GGA-PBEsol predicts that a neutral Sb vacancy in RbAlSbH in R3m (32-atom cell) (remark: doubtful: the moment doesn't fit the electron count, so bands are partly filled on this k-mesh) has a net spin magnetization integrated over the cell of 0.556 μB and a largest atomic spin magnetic moment of 0.015 μB.

r²SCAN-L predicts that neutral antisite Fe on the Al sublattice (FeAl) in FeAlO4 in I41md, no. 109 (cell size N_atoms = 36) (remark: not the ground state) has a net spin magnetization integrated over the cell of 19 μB and a largest atomic spin magnetic moment of 2.022 μB.